{"compound": "Be₅Ti", "space_group": "P6/mmm, #191", "method": "DFT-r2SCAN", "formation energy per atom [eV atom⁻¹]": -0.2}
{"compound": "Sn₂ZnK₂Se₆", "space_group": "P4/ncc, #130", "method": "DFT-HSE06", "calculated minimum direct energy gap [eV]": 2.54}